Simulation summary

Q: What does PET-OMAD-S+D3(BJ) (machine-learned potential) give for a nanosheet of Y₂CBr₂ [R3̄m, rhombohedral] (1 monolayer)?
A: The cleaving energy is 0.46 J m-2.